When Sn(100) on ZrO2(001) (baddeleyite structure) is calculated with r2SCAN+rVV10 with HSE06 band edges, the Schottky barrier height for electrons is 1.11 eV.
We ran r2SCAN+rVV10 with HSE06 band edges on titanium diantimonide (101) deposited on terbium nitride (100) (remark: this method failed a lab check: a barrier's change between two metals on one substrate; 4f levels left out) and found that its Schottky barrier height for electrons is -0.40 eV and its Schottky barrier height for holes is 1.13 eV.